Within transition-state theory on optB88-vdW//r2SCAN+rVV10, the reaction Si-H* + MoOCl4 → Si-Cl* + MoHOCl3 on (101) face of α-cristobalite (SiO2) bearing 4.9 silicon–hydrogen bonds per square nanometer (surface cell area 1.63 nm², p = 10 Pa) (remark: r2SCAN+rVV10 missed its lab check on sticking probabilities) is found to have a log10 of the net rate per site in s⁻¹, ignoring competing reactions (150 °C) of -7.8, a log10 of the net rate per site in s⁻¹, ignoring competing reactions (250 °C) of -6.4, a log10 of the net rate per site in s⁻¹, ignoring competing reactions (350 °C) of -5.5 and a log10 of the net rate per site in s⁻¹, ignoring competing reactions (450 °C) of -4.8.